Calculated properties

zero-bias MIM junction of FE HfO2(111) (Pca2_1) with Ru(0001) on both sides, 6 cation planes thick, hcp Ru strained to fit the film, abrupt single-domain model, polarization counted from cubic fluorite, with 1/2 O added and 1/2 H added for each outermost cation at its top interface, polarized away from the top interface, at the interface that the polarization points away from / r²SCAN+rVV10 (remark: not checked against measurements) / areal density of contacts from the film's H to the electrode's Ru 6.7 per nm² / shortest length of contacts from the film's H to the electrode's Ru 1.81 Å / mean length of contacts from the film's H to the electrode's Ru 1.86 Å / areal density of contacts from the film's O to the electrode's Ru 15.6 per nm² / shortest length of contacts from the film's O to the electrode's Ru 2.00 Å / mean length of contacts from the film's O to the electrode's Ru 2.13 Å